VIn4 (Im-3m, no. 229)
functional: DFT (PBEsol)
heat of formation: 0.1 eV/atom

CsMnFeCl6 (P-31c, no. 163)
functional: r2SCAN meta-GGA
remark: not the ground state
heat of formation: -1.6 eV/atom

Hf3TiO8 (Pm-3m, no. 221)
functional: DFT-LDA
heat of formation: -3.8 eV/atom

Ti8NiZn3 (P4/mmm)
functional: r2SCAN meta-GGA
heat of formation: -0.2 eV/atom

Y2ScInP4 (I-4m2, no. 119)
functional: PET-MAD-S 1.6 (machine-learned potential)
heat of formation: -1.3 eV/atom

wurtzite indium(III) antimonide
functional: SCAN
heat of formation: -0.2 eV/atom
expt.: InSb (cubic, F-43m): formation enthalpy -30.5 kJ/mol (298 K)

Y3ScBi4O12 (Pm)
functional: r2SCAN+D3(BJ)
heat of formation: -2.5 eV/atom

Cu6SnWSe8 (F-43m, no. 216)
functional: DFT (PBEsol)
heat of formation: -0.3 eV/atom

BaSr2CaTe4 (P2/m, no. 10)
functional: MS-PBEl
heat of formation: -1.8 eV/atom

NaAlSiSe4 (I-4, no. 82)
functional: vdW-DF2
heat of formation: -0.8 eV/atom

PbCd2SSe2 (Cm, no. 8)
functional: PET-OMat-S+D3(BJ) (machine-learned potential)
heat of formation: -0.5 eV/atom

MgBePb4S6 (Cm, no. 8)
functional: HSE06 hybrid DFT
heat of formation: -0.7 eV/atom